Task: estimate the r²SCAN+rVV10 result for monoclinic Ac$_2$K$_3$PuS$_6$ [C2/m].
Answer: E$_f$ -2.1 eV per atom

Task: estimate the r²SCAN+U result for monoclinic F$_7$Fe$_4$O [Cm].
Answer: E$_f$ -2.4 eV per atom

Task: estimate the r²SCAN+rVV10 result for cubic CaCs$_2$I$_6$Pu [Fm$\bar{3}$m].
Answer: E$_f$ -1.7 eV per atom

Task: estimate the r2SCAN meta-GGA result for orthorhombic CuSc$_2$Si$_3$ [Fmmm].
Answer: E$_f$ -0.6 eV per atom

Task: estimate the r2SCAN meta-GGA result for orthorhombic CuGa$_5$LaPt [Imm2].
Answer: E$_f$ -0.6 eV per atom

Q: What does r2SCAN meta-GGA give for LaMgPd2Ga2 [P-3m1]?
A: The E$_f$ is -0.8 eV per atom.

Task: estimate the r2SCAN meta-GGA result for orthorhombic Pt$_3$Si$_2$ [Cmcm].
Answer: E$_f$ -0.7 eV per atom

Q: What does r2SCAN meta-GGA give for Ti6SiBi2 [P-62m]?
A: The E$_f$ is -0.4 eV per atom.

Q: What does r2SCAN meta-GGA give for orthorhombic Al$_2$CuGaIr$_2$Ti$_3$ [Amm2]?
A: The E$_f$ is -0.7 eV per atom.

Q: What does r2SCAN meta-GGA give for tungsten bronze K$_2$Nb$_5$O$_{15}$Y?
A: The E$_f$ is -3.0 eV per atom.

Task: estimate the r²SCAN+U result for monoclinic MoO$_7$P$_2$ [P2$_1$/c].
Answer: E$_f$ -2.3 eV per atom

Q: What does r²SCAN+rVV10 give for monoclinic C$_{11}$H$_{14}$N$_2$O$_2$ [C2/c]?
A: The E$_f$ is -0.2 eV per atom.

Task: estimate the r2SCAN meta-GGA result for LaMn2Si3 [Cmcm].
Answer: E$_f$ -0.5 eV per atom

Task: estimate the r²SCAN+rVV10 result for SrCaN [C2/m].
Answer: E$_f$ -0.8 eV per atom

Q: What does r²SCAN+U+rVV10 give for trigonal CaCl$_9$Mn$_2$Tl$_3$ [P$\bar{3}$m1]?
A: The E$_f$ is -1.7 eV per atom.

Task: estimate the r2SCAN meta-GGA result for irarsite (AsIrS) [P2$_1$3].
Answer: E$_f$ -0.7 eV per atom

Q: What does r²SCAN+rVV10 give for monoclinic Cl$_6$K$_2$Na$_3$Tl [C2/m]?
A: The E$_f$ is -2.0 eV per atom.

Task: estimate the r²SCAN+rVV10 result for monoclinic C$_5$H$_{12}$ClN [P2$_1$/c].
Answer: E$_f$ -0.2 eV per atom

Task: estimate the r2SCAN meta-GGA result for orthorhombic Na$_3$O$_4$Pa [Cmmm].
Answer: E$_f$ -2.7 eV per atom

Task: estimate the r²SCAN+U result for tetragonal MnO$_4$Ti [I$\bar{4}$m2].
Answer: E$_f$ -2.5 eV per atom

Q: What does r2SCAN meta-GGA give for tetragonal AuPt$_2$Ti$_2$ [P4/mbm]?
A: The E$_f$ is -0.8 eV per atom.

Task: estimate the r2SCAN meta-GGA result for monoclinic FePd$_6$Zn$_5$ [C2/m].
Answer: E$_f$ -0.5 eV per atom

Task: estimate the r²SCAN+rVV10 result for triclinic C$_2$H$_8$N$_4$O$_6$Zn [P$\bar{1}$].
Answer: E$_f$ -0.8 eV per atom

Q: What does r2SCAN meta-GGA give for rhombohedral Al$_3$Co$_{14}$Pr$_2$ [R$\bar{3}$m]?
A: The E$_f$ is -0.1 eV per atom.